Calculated properties

Calculations on K16GeSi7Se8S16 (Cm) with r²SCAN+rVV10 yield a magnetic moment per atom of 0.00 μ_B/atom.
With DFT (r2SCAN), we obtain for Sr₂PdO₃ (Immm) a magnetic moment per atom of 0.00 μ_B/atom.
Calculations on MnCo₅Ga₂ (R-3m) with DFT (r2SCAN) yield a magnetic moment per atom of 1.27 μ_B/atom.
Calculations on Nb₂CuSi₂ (Immm) with DFT (r2SCAN) yield a magnetic moment per atom of 0.00 μ_B/atom.
With r²SCAN+rVV10, we obtain for CaMgPb (Pnma) a magnetic moment per atom of 0.00 μ_B/atom.
With r²SCAN+rVV10, we obtain for Ga₂SiTe (P-3m1) a magnetic moment per atom of 0.00 μ_B/atom.
With hybrid DFT (HSE06), we obtain for Ag₂Ta₄O₁₁ (R-3c) a magnetic moment per atom of 0.00 μ_B/atom.
With r²SCAN+rVV10, we obtain for USnTe₄ (Imm2) (remark: the magnetic order is undecided) a magnetic moment per atom of 0.33 μ_B/atom.
Calculations on NaTaWO₆ (Imma) with r²SCAN+rVV10 yield a magnetic moment per atom of 0.00 μ_B/atom.
With DFT (r2SCAN), we obtain for Pb₈Te (I4/mmm) a magnetic moment per atom of 0.00 μ_B/atom.
With r²SCAN+rVV10, we obtain for SrSnSb₂ (R-3m) a magnetic moment per atom of 0.00 μ_B/atom.
Calculations on LiPt3 (Pm-3m) with DFT (r2SCAN) yield a magnetic moment per atom of 0.00 μ_B/atom.
Calculations on YHf3N4 (R-3m) with DFT (PBEsol) yield a magnetic moment per atom of 0.00 μ_B/atom.
Calculations on Sr₃Fe₂TeO₉ (P-3m1) with DFT (r2SCAN) yield a magnetic moment per atom of 0.00 μ_B/atom.
With DFT (r2SCAN), we obtain for AgZn₃GaS₅ (C222₁) a magnetic moment per atom of 0.00 μ_B/atom.
With DFT (r2SCAN), we obtain for Ag3TiTe4 (P-43m) a magnetic moment per atom of 0.00 μ_B/atom.
With DFT (r2SCAN), we obtain for CuGa₅Te₈ (P-42m) a magnetic moment per atom of 0.00 μ_B/atom.
With DFT (r2SCAN), we obtain for Ti₂Ni₃Be (P6₃/mmc) a magnetic moment per atom of 0.27 μ_B/atom.
With DFT (r2SCAN), we obtain for Rb₁₆K₇SrRh₈Cl₄₈ (Cm) (remark: the magnetic order is undecided) a magnetic moment per atom of 0.01 μ_B/atom.
Calculations on K2NiF4-type rubidium tetrafluorozincate with r²SCAN+rVV10 yield a magnetic moment per atom of 0.00 μ_B/atom.
Calculations on SrReN₃ (C2/c) with DFT (r2SCAN) yield a magnetic moment per atom of 0.00 μ_B/atom.
Calculations on ordered Hf₀.₅Ti₀.₅C (R-3m) with r²SCAN+rVV10 yield a magnetic moment per atom of 0.00 μ_B/atom.
Calculations on Zr5TaN6 (C2/m) with DFT (r2SCAN) yield a magnetic moment per atom of 0.00 μ_B/atom.
Calculations on Nb4CoSi (P4/mcc) with DFT (PBEsol) yield a magnetic moment per atom of 0.00 μ_B/atom.